| Compound | Case | Theory | Length of the longest Ir-C bond within the adsorbed species [angstrom] | Length of the longest C-C bond within the adsorbed species [angstrom] |
|---|---|---|---|---|
| Ir(C2H4)2Cp adsorbed on Ir(111) precovered with 1.2 (Cp) per nm² | surface cell area 1.61 nm² | rev-vdW-DF2 | 2.30 | 1.44 |